Simulation summary

Calculations on KGaSe2 (C2/c) with r2SCAN yield a shortest bond length from K to its first coordination sphere of 3.328 Å and a maximum first-shell bond length around potassium of 3.521 Å.
Calculations on K2HfF4BrCl (Cm) with r2SCAN yield a shortest bond length from K to its first coordination sphere of 2.690 Å and a maximum first-shell bond length around potassium of 2.813 Å.
With HSE06, we obtain for NbLa$_{2}$KO$_{6}$ (C2/m) a shortest bond length from K to its first coordination sphere of 2.623 Å and a maximum first-shell bond length around potassium of 3.044 Å.
With PBEsol, we obtain for KBr$_{2}$ (C2/m) a shortest bond length from K to its first coordination sphere of 3.215 Å and a maximum first-shell bond length around potassium of 3.382 Å.